Computed values

Crystal	Space group	System	Theory	Remark	Result
CoRh4Ti5	P4/mmm	-	DFT-LDA	-	average volume per atom 13.8 A^3/atom
C2H2O4	P21/c	at 1 GPa	MACE-MPA-0+D3(BJ) (machine-learned potential)	doubtful: it relaxed to a cell whose proportions differ from the given one's by over 8%	frequency of the lowest Γ-point optical mode (negative values denote imaginary frequencies) 33.97 1/cm
Cl3P	P6_3	-	HLE17	-	calculated E_gap 4.96 eV
BaInOSr2	P4/mmm	-	SevenNet-0 (machine-learned potential)	-	G_VRH 21.11 GPa; Young's modulus E in the Hill approximation 54.98 GPa; stiffness matrix element C11 67.36 GPa; stiffness matrix element C12 38.56 GPa; stiffness matrix element C13 32.72 GPa; stiffness matrix element C33 74.79 GPa
AgAl3Ti2	R-3m	-	DFT (PBEsol)	-	heat of formation -0.29 eV/atom
MoV2Zn	P4/nmm	-	DFT (PBEsol)	-	DOS near EF (about ±0.2 eV) 0.913 states/eV per atom; spin polarization near the Fermi level 29.45 %; G_VRH 55.13 GPa; Young's modulus E in the Hill approximation 149.5 GPa; stiffness matrix element C11 288.1 GPa; stiffness matrix element C12 141.3 GPa
paramontroseite O2V	-	(010)-plane biaxial strain: +1.2%	r²SCAN+rVV10	-	DOS near EF (about ±0.4 eV) 0.404 states/eV per atom; spin polarization near the Fermi level 99.92 %; maximum site-projected spin moment 0.916 μ_B; E_strained − E_unstrained 1.697 meV atom⁻¹; average in-plane stress (σxx + σyy)/2 (tensile > 0) 2.059 GPa
Nb2PdPt	I4/mmm	-	HSE06 hybrid DFT	-	average volume per atom 15.9 A^3/atom
Cd3S4Zn	P-43m	pressurized to 1.5 GPa	AM05	-	average volume per atom 22.8 A^3/atom
InMgNi2	P6_3/mmc	-	PET-OMat-S (machine-learned potential)	-	G_VRH 41.39 GPa; Young's modulus E in the Hill approximation 109.2 GPa; relative energy vs. the Fm-3m polymorph 35.58 meV atom⁻¹; ν_VRH 0.320; longitudinal acoustic velocity (polycrystalline average) 4.757 km/s; aggregate shear-wave velocity VS 2.448 km/s
AgO2Sc	P6_3/mmc	pressurized to 8 GPa	PET-OMAD-S (machine-learned potential)	-	average volume per atom 12.8 A^3/atom
C2MoN4Nb4W	Cm	-	r2SCAN meta-GGA	-	heat of formation -0.78 eV/atom